First-principles data

crystal	symmetry	method	Wannier-Mott exciton binding energy [eV]	exciton radius in the hydrogenic Wannier-Mott model [Å]
Mg3Ga3N5	P21/c	the Wannier-Mott model (on r2SCAN's masses and permittivity)	0.075	18.5
rhombohedral LiInS<sub>2</sub> (lithium thioindate)	No. 166	the Wannier-Mott model (on r2SCAN's masses and permittivity)	0.102	11.9
Sr3Ga3N5	P-1	the Wannier-Mott model (on r2SCAN's masses and permittivity)	0.075	17.1